Calculated properties

amorphous InGaZnO4 of low density (5.53 g/cm³), In atom (with a share of the trapped electrons; neighbours O at 2.02, 2.21 and 2.32 Å; nearest metal Zn at 2.43 Å; 2.98 Å from the defect) at an O vacancy holding one H (charge -1; as H on metal; the missing O was bonded to 3 In and 1 Ga; nearest metals Ga at 1.9 Å, In at 2.6 Å, In at 2.7 Å, In at 3.1 Å and Ga at 3.2 Å) by r2SCAN ΔSCF (remark: not checked against measurements; a learned potential made the glass; metals trap two of the electrons, and in HSE06 such forms are almost never as stable as charge +1; includes a lasting rearrangement of the glass; without the cell's charged background, about 0.2 eV higher per unit of positive charge) → In 3d core-level binding energy shift relative to the In average in the defect-free film -0.30 eV